Calculated properties

According to DFT-PBEsol, a 2D slab of ordered In0.75Ga0.25Se0.75S0.25 (ε_biax = -1.5% in plane) has a conduction band minimum below the vacuum level of 4.20 eV. At the DFT-r2SCAN level, a sheet of WMoS4 shows a conduction band minimum below the vacuum level of 4.21 eV.